Computed values

monoclinic Co2H7Mg2O8 [Pm] was studied in HSE06 hybrid DFT, where its HSE06 band gap equals 3.78 eV.

double perovskite La2MgO6Zr was studied in DFT (PBE), where its mass per unit volume equals 6.00 g/cm^3, its ΔE vs. competing phases equals 17 meV per atom and its E_coh per atom equals 6.79 eV per atom.

Within r2SCAN+U, monoclinic silver cobalt fluoride Ag3CoF6 [C2/m] is found to have a computed minimum vertical gap between the valence and conduction bands of 1.27 eV.

Within r2SCAN+U, triclinic lithium cobalt manganese oxide Li2CoMnO4 [P1] is found to have a total magnetic moment per atom of 0.38 Bohr magnetons per atom.

monoclinic K3O8P2Sm [P21/m] was studied in r2SCAN0, where its mass per unit volume equals 3.89 g/cm^3 and its ΔE vs. competing phases equals -50 meV per atom.

Within HSE06 hybrid DFT, γ-lithium orthothiophosphate is found to have a computed minimum vertical gap between the valence and conduction bands of 3.91 eV.

Within r2SCAN+rVV10, monoclinic PtI2 (platinum diiodide) [C2/m] is found to have a formation energy from the elements of -0.12 eV per atom. Experiment gives PtI2 (phase not stated) a formation enthalpy of -17 kJ/mol (298.15 K).

Within r2SCAN+U, orthorhombic CoF4 (cobalt tetrafluoride) [Fdd2] is found to have a total magnetic moment per atom of 0.00 Bohr magnetons per atom.

orthorhombic magnesium rhenium oxide Mg2ReO4 [Imm2] was studied in r2SCAN meta-GGA, where its total magnetic moment per atom equals 0.00 Bohr magnetons per atom.

trigonal Li3NaO8S2 [P-3] was studied in HSE06 hybrid DFT, where its formation energy from the elements equals -1.92 eV per atom.

Within r2SCAN+rVV10, rhombohedral zinc aluminum technetium sulfide ZnAl4TcS8 [R-3m] is found to have a mean atomic volume of 17.8 Å³ per atom.

orthorhombic lithium tantalum cobalt hydride LiTaCo2H6 [Pmmm] (without spin polarization) was studied in r2SCAN meta-GGA, where its rigidity modulus equals 58 GPa and its Young's modulus (Y) equals 153 GPa.

Within r2SCAN meta-GGA, tetragonal LaPd6Al intermetallic [I4/mmm] is found to have a computed band gap Eg of 0.00 eV.

Within r2SCAN+U, tetragonal cesium manganese chloride CsMnCl4 [P4/mbm] is found to have a formation energy from the elements of -1.60 eV per atom.

Within HSE06 hybrid DFT, W3AsTe5 [R-3m] is found to have a computed band gap Eg of 1.11 eV.

Within r2SCAN meta-GGA, HfAl2 [Fd-3m] is found to have a total magnetic moment per atom of 0.00 Bohr magnetons per atom.

Within a learned potential, quasi-harmonic to first order, on a structure that the potential relaxed and DFT didn't, monoclinic magnesium tin fluoride MgSn2F6 [P21/c] is found to have a direction-averaged linear CTE at room temperature (MLIP) of 33.8 ppm/°C and an αV KT (300 K, ML potential) of 1.07 MPa/K.

monoclinic Se4SiSr2 [P21/c] was studied in HSEsol, where its total magnetic moment per atom equals 0.00 Bohr magnetons per atom.

Within DFT (PBE), tetragonal sodium copper selenide NaCuSe [P4/nmm] is found to have a formation energy from the elements of -0.59 eV per atom.

hexagonal Re4Ir5Zn intermetallic [P-6m2] was studied in DFT (PBE), where its incompressibility equals 318 GPa.

cubic Ba2AuBi intermetallic [Fm-3m] was studied in DFT (PBE), where its computed minimum vertical gap between the valence and conduction bands equals 0.80 eV.

Within HSE06 with spin-orbit coupling, monoclinic Ac2Rb2S3Se [Pm] is found to have a minimum direct gap minus fundamental gap from HSE06 with spin-orbit coupling of 0.03 eV and a spin–orbit lowering of the HSE06 gap Eg of 0.11 eV.

Within r2SCAN meta-GGA, Ti13Al3H4 [Im-3m] is found to have a mass per unit volume of 4.31 g/cm^3, a ΔE vs. competing phases of 22 meV per atom, an E_coh per atom of 4.37 eV per atom and an electronic DOS g(EF) of 0.72 per eV per atom.

CuBS2 [C222] was studied in r2SCAN meta-GGA, where its formation energy from the elements equals -0.42 eV per atom.

Within DFT (PBE), L21 Co2HfSi is found to have a total magnetic moment per atom of 0.50 Bohr magnetons per atom.

Within r2SCAN+rVV10, rhombohedral rubidium molybdenum bromide Rb3Mo2Br9 [R3m] is found to have a formation energy from the elements of -1.32 eV per atom.

Within DFT (PBE), hexagonal lutetium platinum silicide Lu3Pt5Si [P-62m] is found to have a mean atomic volume of 18.5 Å³ per atom.

rhombohedral gadolinium tantalum vanadium carbide GdTa2V2C5 [R-3m] was studied in r2SCAN meta-GGA, where its mass per unit volume equals 10.17 g/cm^3, its ΔE vs. competing phases equals 107 meV per atom, its E_coh per atom equals 7.23 eV per atom and its electronic DOS g(EF) equals 0.24 per eV per atom.

Within DFT (PBE), rhombohedral Ba2SSe [R-3m] is found to have a total magnetic moment per atom of 0.00 Bohr magnetons per atom.

orthorhombic CrLiO4Si [Imma] was studied in r2SCAN+U, where its total magnetic moment per atom equals 0.00 Bohr magnetons per atom.

Within r2SCAN+rVV10, ThHfTe5 [P21/m] is found to have a ΔE vs. competing phases of 19 meV per atom.

Within r2SCAN+rVV10, cubic radium sulfide Ra4S3 [Pm-3m] is found to have a mass per unit volume of 5.86 g/cm^3, an E_coh per atom of 4.19 eV per atom and an electronic DOS g(EF) of 0.303 per eV per atom.